Calculated properties

GGA-PBEsol run on cesium calcium iodide (Cs2CaI4) (I4/mmm, No. 139) finished: lowest zone-centre optic mode frequency (negative when imaginary) = 13.28 cm-1, direction-averaged optical dielectric constant = 3.250, isotropically averaged refractive index n(λ → ∞) = 1.803, birefringence Δn (ne − no) = -0.011
r²SCAN run on CdHg5S2Se4 (P1, No. 1), +1% (001) biaxial strain, out-of-plane dimension fixed finished: lowest zone-centre optic mode frequency (negative when imaginary) = 20.74 cm-1
GGA-PBEsol run on hexagonal tungsten silicide (P6_222, No. 180), uniaxially strained by +0.5% along [1-100] finished: lowest zone-centre optic mode frequency (negative when imaginary) = 154.9 cm-1
GGA-PBEsol run on indium aluminum phosphide (InAl2P3) (Imm2, No. 44), at p = 3 GPa finished: lowest zone-centre optic mode frequency (negative when imaginary) = 82.88 cm-1, average lattice thermal conductivity at 300 K = 28.30 W/(m·K), directionally averaged lattice thermal conductivity at 300 K without isotope scattering = 28.35 W/(m·K)
r²SCAN run on InGa2P3 (Cmc21), +2.4% biaxial strain in the (100) plane, other dimensions held finished: lowest zone-centre optic mode frequency (negative when imaginary) = 58.25 cm-1
HSE run on Heusler ScCu2In (Fm-3m), +2% biaxial strain in the (001) plane, other dimensions held finished: lowest zone-centre optic mode frequency (negative when imaginary) = 106.2 cm-1
r²SCAN run on MnGe4S2Se3 (R3m, No. 160) (remark: not the ground state) finished: lowest zone-centre optic mode frequency (negative when imaginary) = 31.61 cm-1
GGA-PBEsol run on yttrium scandium indium nitride (YSc2InN) (P4/mmm, No. 123) finished: lowest zone-centre optic mode frequency (negative when imaginary) = 113.1 cm-1
r²SCAN run on Sr-Pb-Bi compound SrPb2Bi (P4/mmm, No. 123), -0.8% equibiaxial strain in (110) finished: lowest zone-centre optic mode frequency (negative when imaginary) = 10.42 cm-1
GGA-PBEsol run on Hf-Ag-Au compound HfAg2Au (I4/mmm, No. 139) finished: lowest zone-centre optic mode frequency (negative when imaginary) = 102.8 cm-1
GGA-PBEsol run on ordered Cd0.2Hg0.4Zn0.4Se (R3m, No. 160), +3.6% equibiaxial strain in (0001) finished: lowest zone-centre optic mode frequency (negative when imaginary) = 19.36 cm-1
optPBE-vdW run on SiCl3 (R-3, No. 148), at p = 6 GPa finished: lowest zone-centre optic mode frequency (negative when imaginary) = 61.32 cm-1
r²SCAN run on In4AsP2Te (Cmmm, No. 65) finished: lowest zone-centre optic mode frequency (negative when imaginary) = -29.81 cm-1
r²SCAN run on PbCd5Se6 (R3) finished: lowest zone-centre optic mode frequency (negative when imaginary) = 29.80 cm-1
HSE run on TaSnSe2 (P-6m2), -2.25% uniaxial strain along [1-100], other dimensions held finished: lowest zone-centre optic mode frequency (negative when imaginary) = 31.63 cm-1
GGA-PBEsol run on francium cadmium hydride (Fr2CdH4) (I4/mmm, No. 139), strained +5.4% in shear between [001] and [110] (remark: doubtful: two programs disagree under PBEsol) finished: lowest zone-centre optic mode frequency (negative when imaginary) = -59.13 cm-1
r²SCAN run on Sc-Ta compound ScTa5 (Cmmm, No. 65) finished: lowest zone-centre optic mode frequency (negative when imaginary) = 64.58 cm-1
GGA-PBEsol run on ordered ScZr0.5Ti0.5Au4 (I4/mmm, No. 139) finished: lowest zone-centre optic mode frequency (negative when imaginary) = 45.04 cm-1
PET-OMat-S (machine-learned potential) run on ordered Al0.8Ga0.2As (Imm2, No. 44) finished: lowest zone-centre optic mode frequency (negative when imaginary) = 68.95 cm-1
r²SCAN run on GaAl4N2P3 (I-4m2, No. 119), +0.8% equibiaxial strain in (001) finished: lowest zone-centre optic mode frequency (negative when imaginary) = 99.12 cm-1
SevenNet-l3i5+D3(BJ) (machine-learned potential) run on lithium tantalum bismuth oxide (Li2TaBiO6) (R3, No. 146) finished: lowest zone-centre optic mode frequency (negative when imaginary) = 146.1 cm-1
rVV10 run on TaPt2Se4Te2 (C2/m, No. 12) finished: lowest zone-centre optic mode frequency (negative when imaginary) = -104.4 cm-1
rigid-ion Morse (force field) run on scandium magnesium oxide (Sc2MgO4) (R3m, No. 160) finished: lowest zone-centre optic mode frequency (negative when imaginary) = 125.3 cm-1
GGA-PBEsol run on B2NP (P-4m2, No. 115), at p = 2 GPa finished: lowest zone-centre optic mode frequency (negative when imaginary) = 400.6 cm-1
GGA-PBEsol run on lanthanum manganese antimonide (LaMn2Sb2) (P-3m1, No. 164) finished: lowest zone-centre optic mode frequency (negative when imaginary) = 74.64 cm-1
SevenNet-l3i5 (machine-learned potential) run on KCuC2 (P4/mmm) finished: lowest zone-centre optic mode frequency (negative when imaginary) = 66.08 cm-1
r²SCAN run on zirconium titanium platinum silicide (ZrTi2Pt3Si3) (P3m1, No. 156), +1% equibiaxial strain in (0001) finished: lowest zone-centre optic mode frequency (negative when imaginary) = 74.21 cm-1, direction-averaged optical dielectric constant = 16.09, isotropically averaged refractive index n(λ → ∞) = 4.012
LDA run on Sc2S2Te (Immm, No. 71) finished: lowest zone-centre optic mode frequency (negative when imaginary) = 50.47 cm-1
LDA run on ordered In0.25Ga0.75P0.25Sb0.5As0.25 (Pmm2, No. 25), uniaxially strained by -2% along [001] finished: lowest zone-centre optic mode frequency (negative when imaginary) = 53.38 cm-1
PET-MAD-S 1.6 (machine-learned potential) run on Sr-Cu compound Sr2Cu (I4/mcm, No. 140) finished: lowest zone-centre optic mode frequency (negative when imaginary) = -34.91 cm-1
GGA-PBEsol run on YGe2NbO8 (I-4, No. 82) finished: lowest zone-centre optic mode frequency (negative when imaginary) = 132.1 cm-1, direction-averaged optical dielectric constant = 5.311, average lattice thermal conductivity at 300 K = 5.412 W/(m·K), κph(300 K) perpendicular to the c axis = 6.219 W/(m·K), phonon thermal conductivity along the c-axis at 300 K = 3.797 W/(m·K), directionally averaged lattice thermal conductivity at 300 K without isotope scattering = 5.437 W/(m·K)
HSE run on Cu2HgSiS4 (Pc), +1.5% shear strain between [001] and [010] finished: lowest zone-centre optic mode frequency (negative when imaginary) = 40.65 cm-1